{"compound": "gas-phase dissociative ionization e⁻ + ScCl2(NMe2) → ScCl2⁺ + NMe2 + 2 e⁻", "method": "PBE0-D3(BJ)//ωB97X-D3(BJ)", "remark": "not checked against measurements", "thermochemical threshold energy at 0 K [eV]": 10.89}